DFT results

We ran PBEsol+DMFT at 600 K on Mo2LiO4 (Imma, #74) and found that its DMFT fractional weight of one magnetic ion species in the states at the poorer gap edge is 0.00 %. When SiSeS (P2_1/c, #14) is calculated with HSE06+D3, the computed direct gap Eg^dir is 3.56 eV, the computed E_gap with SO coupling is 3.54 eV, the mass per unit volume is 3.23 g/cc and the energy above the convex hull of competing phases is 7 meV per atom. In experiments on SiSeS (phase not stated), the density is 2.63 g/cm³ (orthorhombic, shock-synthesised). When the (211) surface of Ga2SiTe (I-42d) is calculated with DFT-r2SCAN, the surface energy is 0.72 J/m2. When A15 AuTi3(211) surface is calculated with DFT-PBEsol, the electron work function is 3.89 eV. When MoGaO4 (I4_1md, #109) is calculated with r2SCAN+U, the atomic volume is 10.6 Å³ per atom. We ran DFT-r2SCAN on Al5NbTi2(101) surface (I4/mmm, #139) and found that its electron work function is 4.12 eV. We ran DFT-r2SCAN on La2Sr2O5 (Cmce, #64) and found that its enthalpy of formation is -3.31 eV per atom. When HfTl2S3(100) surface (P2_1/m, #11) is calculated with DFT-r2SCAN, the surface energy is 0.13 J/m2. When PtNiMn2Sb2(0001) surface (R3m, #160) is calculated with DFT-r2SCAN, the surface energy is 1.18 J/m2. When CuFe2Ge2 (Pmma, #51) is calculated with DFT-r2SCAN, the enthalpy of formation is 0.01 eV per atom. When V3Si2O8 (Cmce, #64) is calculated with DFT-HSE06, the computed direct gap Eg^dir is 1.77 eV. When Sc2Co (I4/mcm) (start: PBEsol) is calculated with G₀W₀@PBEsol, the Fermi-level renormalisation factor Z from one-shot GW on PBEsol is 0.64, the quasiparticle band narrowing at the Fermi energy (G₀W₀ on top of PBEsol) is 3 % and the G0W0 occupied bandwidth (PBEsol starting point) is 6.56 eV. We ran AFQMC on cohesion (against r2SCAN) on AlZnON (Pmc2_1, #26) and found that its AFQMC correction to E_coh is 0.00 eV per atom. We ran DFT-r2SCAN on Sr3Ni3Ga4 (R3m) and found that its enthalpy of formation is -0.47 eV per atom. When GaTi3C2 MAX phase is calculated with DFT-r2SCAN, the enthalpy of formation is -0.93 eV per atom. We ran DFT-r2SCAN on PdCoP (P4/nmm, #129) and found that its mass per unit volume is 8.76 g/cc, its energy above the convex hull of competing phases is -60 meV per atom, its cohesive energy per atom is 4.61 eV per atom and its Fermi-level density of states is 0.23 per eV per atom.